Calculated properties

Calculations on a Si atom (in C6H18Cl2GeSbSi2; bonded to 3 C and Sb; one of 2 alike) of the adsorbed product of the step O-GeCl3* + Sb(SiMe3)3 → O-GeCl2(Sb(SiMe3)2)* + SiMe3Cl (earlier: GeCl4 binds at O-H and loses Cl as HCl) on α-cristobalite SiO<sub>2</sub>(101) slab with single (Q3) silanols at a coverage of 4.9 nm⁻² (coverage 0.61 per nm²) with r²SCAN on r²SCAN+rVV10 geometries (remark: the product may have lower forms; less sure, as electrons probably drifted into a level that the hole pulls down) yield a final-state partial charge on Si from Bader analysis, including the charge of the core hole of 1.22 e and an adsorbate Bader electron gain in the core-hole state (overstates charge transfer) of 0.09. Calculations on a surface Si atom (bonded to 4 Ni and Si, and to Ti of the adsorbate; 0.2 Å above the adsorbate-free surface's top heavy atom) beside intact adsorbed Ti(OiPr)4 on bare (010) surface of NiSi (space group Pnma, b < a and b < c) (coverage 0.44 per nm²) with r²SCAN on r²SCAN+rVV10 geometries (remark: the thin slab distorts; the surface is metastable, as it has a lower form; partly dissociated, with a bond stretched by over 18%) yield an atoms-in-molecules (AIM) charge on Si in the ground state of 0.01 e and a final-state partial charge on Si from Bader analysis, including the charge of the core hole of -0.70 e. With r²SCAN, we obtain for a Si atom (bonded to 2 O at 1.63 to 1.70 Å and 2 N at 1.64 to 1.76 Å; bonded to the added N; 2.1 Å into the amorphous SiO2 from the electrode's outer plane) at N on O's site (1.9 Å into the amorphous SiO2 from the electrode's outer plane) in a stack of a-SiO<sub>2</sub> between two TiN(001) contacts (1.7 extra O/nm²) (remark: one small model of the interface) a silicon net charge from Bader partitioning of the ground-state density of 3.25 e and a number of screening electrons drawn onto the core-hole atom in states within roughly 1 eV of the Fermi energy of 0.05. With r²SCAN, we obtain for B on C's site next to Ga on Si's site in 4H-SiC in P63mc (4H polytype, charge 0, on the C site with 4 Si at 1.89 Å and the Si site with 4 C at 1.89 to 1.90 Å) a q<sub>Bader</sub>(Si) averaged over 3 atoms 2.4 Å from the defect center of 2.63 e, a q<sub>Bader</sub>(C) averaged over 3 atoms 2.5 Å from the defect center of -2.47 e, a q<sub>Bader</sub>(Si) averaged over 2 atoms 3.3 Å from the defect center of 2.79 e, a q<sub>Bader</sub>(Si) averaged over 2 atoms 3.7 Å from the defect center of 2.78 e, a q<sub>Bader</sub>(C) averaged over 3 atoms 3.9 Å from the defect center of -2.70 e and a q<sub>Bader</sub>(Si) averaged over 2 atoms 3.9 Å from the defect center of 2.75 e. Calculations on a surface Si atom (bonded to 3 Si, and to V of the adsorbate; 0.1 Å below the adsorbate-free surface's top heavy atom) beside the adsorbed product of the step Si-H* + VOCl3 → Si-VOCl2* + HCl on hydrogen-passivated Si(100)-2×1 surface with a single H on every dimer atom (coverage 0.85 per nm²) with r²SCAN on r²SCAN+rVV10 geometries (remark: the product may have lower forms) yield an atoms-in-molecules (AIM) charge on Si in the ground state of -0.15 e and a final-state partial charge on Si from Bader analysis, including the charge of the core hole of -1.28 e. With r²SCAN on r²SCAN+rVV10 geometries, we obtain for a surface Si atom (bonded to 3 Co and 3 Si, and to I of the adsorbate; 0.1 Å below the adsorbate-free surface's top heavy atom; one of 2 alike) beside reacted SiI4 (split into I2Si (on Co and Si) and 2 × I (on Co and Si)) on clean Si-Co-Si trilayer-terminated CoSi<sub>2</sub>(111) (coverage 0.91 per nm²) (remark: other products may be lower) an atoms-in-molecules (AIM) charge on Si in the ground state of 0.65 e and a final-state partial charge on Si from Bader analysis, including the charge of the core hole of -0.30 e. Calculations on a Si atom (bonded to 2 H and 2 I) of intact adsorbed SiH2I2 on Co(0001) (clean surface) (coverage 1.19 per nm²) with r²SCAN on r²SCAN+rVV10 geometries (remark: at best metastable, as a reacted form is lower) yield an atoms-in-molecules (AIM) charge on Si in the ground state of 1.99 e, a final-state partial charge on Si from Bader analysis, including the charge of the core hole of 0.71 e and an adsorbate Bader electron gain in the core-hole state (overstates charge transfer) of 1.10. With r²SCAN on r²SCAN+rVV10 geometries, we obtain for a Si atom (bonded to 4 O) of intact adsorbed Si(OEt)4 on fluorinated monoclinic HfO2(-111), with 18.3 F per nm² (coverage 0.76 per nm²) (remark: the surface is metastable, as it has a lower form; a bond of the surface opens) an atoms-in-molecules (AIM) charge on Si in the ground state of 3.18 e, a final-state partial charge on Si from Bader analysis, including the charge of the core hole of 3.39 e and an adsorbate Bader electron gain in the core-hole state (overstates charge transfer) of 0.09.